Computed values

With r²SCAN ΔSCF on r²SCAN+rVV10 geometries, we obtain for a C atom (in a molecule with no bond to the surface; bonded to H and 2 C; one of 5 alike) of intact adsorbed SiPh(OMe)3 on (101) surface of α-cristobalite SiO2 with a single-silanol density of 4.9 nm⁻² (coverage 0.61 per nm²) (remark: its lab check passed, but had no case like this) a BE(C 1s) relative to E_vac of the surface prior to adsorption (single-line experimental calibration) of 290.96 eV. Calculations on a C atom (bonded to 3 H and N; C-N 1.46 Å) of intact adsorbed Hf(NMe2)4 on bare (-111) surface of monoclinic HfO2 (coverage 0.76 per nm²) with HSE06 ΔSCF on r²SCAN+rVV10 geometries (remark: its lab check passed, but had no case like this) yield a BE(C 1s) relative to E_vac of the surface prior to adsorption (single-line experimental calibration) of 290.89 eV. With RPBE ΔSCF on r²SCAN+rVV10 geometries, we obtain for a C atom (bonded to 3 H and N; one of 2 alike) of intact adsorbed 1,3-dimethylimidazol-2-ylidene on bare Ru(0001) slab (coverage 0.99 per nm²) (remark: its lab check passed, but had no case like this) a C 1s core-electron binding energy (CEBE) from E_F on a scale anchored to one measured line of 285.92 eV. With r²SCAN ΔSCF on r²SCAN+rVV10 geometries, we obtain for a C atom (in C6H15O3Si; bonded to 3 H and C; one of 3 alike) of reacted Si(OEt)4 (split into C6H15O3Si (on Mo and O) and C2H5O (on Mo)) on Mo(110) surface with a 1/2 ML (2×1) oxygen overlayer in threefold sites (coverage 0.89 per nm²) (remark: its lab check passed, but had no case like this; other products may be lower; the hole is probably overscreened in this small cell; a charge-transfer final state, so the main line may lie higher) a C 1s core-electron binding energy (CEBE) from E_F on a scale anchored to one measured line of 285.71 eV.